Computed values

triclinic MnTa2F12 [P-1]
functional: r²SCAN+U+rVV10
mean Bader charge on manganese atoms: 1.70 e
mean Bader charge on tantalum atoms: 3.28 e
mean Bader charge on fluorine atoms: -0.69 e

monoclinic Ti4NbMn [C2/m]
functional: DFT-r2SCAN
mean Bader charge on titanium atoms: 0.69 e
mean Bader charge on niobium atoms: -0.79 e
mean Bader charge on manganese atoms: -1.99 e

Rb2CePaTe4 [P2/m]
functional: r²SCAN+rVV10
mean Bader charge on rubidium atoms: 0.77 e
mean Bader charge on cerium atoms: 1.67 e
mean Bader charge on protactinium atoms: 1.81 e
mean Bader charge on tellurium atoms: -1.26 e

rhombohedral HgIn3Br3 [R-3]
functional: r²SCAN+rVV10
mean Bader charge on mercury atoms: -0.17 e
mean Bader charge on indium atoms: 0.73 e
mean Bader charge on bromine atoms: -0.67 e

SrNi3Pd4O12 [Im-3]
functional: r²SCAN+U
mean Bader charge on strontium atoms: 1.63 e
mean Bader charge on nickel atoms: 1.39 e
mean Bader charge on palladium atoms: 1.49 e
mean Bader charge on oxygen atoms: -0.98 e

monoclinic Sc2SnTe4 [C2/m]
functional: r²SCAN+rVV10
mean Bader charge on scandium atoms: 1.69 e
mean Bader charge on tin atoms: 0.78 e
mean Bader charge on tellurium atoms: -1.04 e

orthorhombic Y2Rh3Al9 [Cmcm]
functional: DFT-r2SCAN
mean Bader charge on yttrium atoms: 1.53 e
mean Bader charge on rhodium atoms: -4.27 e
mean Bader charge on aluminum atoms: 1.08 e

orthorhombic Ba4AuP2 [Imma]
functional: r²SCAN+rVV10
mean Bader charge on barium atoms: 1.23 e
mean Bader charge on gold atoms: -1.04 e
mean Bader charge on phosphorus atoms: -1.85 e

tetragonal Sc4Zn [I4/mmm]
functional: DFT-r2SCAN
mean Bader charge on zinc atoms: -1.71 e

tetragonal La4YMg [P4/mmm]
functional: DFT-r2SCAN
mean Bader charge on lanthanum atoms: 0.16 e
mean Bader charge on yttrium atoms: -0.03 e
mean Bader charge on magnesium atoms: -0.59 e

hexagonal Y10Ge3Te3 [P-62m]
functional: DFT-r2SCAN
mean Bader charge on yttrium atoms: 1.24 e
mean Bader charge on germanium atoms: -2.28 e
mean Bader charge on tellurium atoms: -1.84 e

monoclinic Zr2Pd4Pt [C2/m]
functional: DFT-r2SCAN
mean Bader charge on zirconium atoms: 1.76 e
mean Bader charge on palladium atoms: -0.65 e
mean Bader charge on platinum atoms: -0.92 e

cubic Pu3Sb [Pm-3m]
functional: r²SCAN+rVV10
mean Bader charge on plutonium atoms: 0.50 e
mean Bader charge on antimony atoms: -1.50 e

Ni5Cu2Zn2 [P-1]
functional: DFT-r2SCAN
mean Bader charge on nickel atoms: -0.10 e
mean Bader charge on copper atoms: -0.01 e
mean Bader charge on zinc atoms: 0.26 e

tetragonal LiGeBO4 [I-4]
functional: DFT-r2SCAN
mean Bader charge on lithium atoms: 0.91 e
mean Bader charge on germanium atoms: 2.50 e
mean Bader charge on boron atoms: 2.44 e
mean Bader charge on oxygen atoms: -1.46 e

monoclinic BaMo2O4(PO4)2 [P2_1/c]
functional: DFT-r2SCAN
mean Bader charge on barium atoms: 1.74 e
mean Bader charge on molybdenum atoms: 2.85 e
mean Bader charge on phosphorus atoms: 3.88 e
mean Bader charge on oxygen atoms: -1.27 e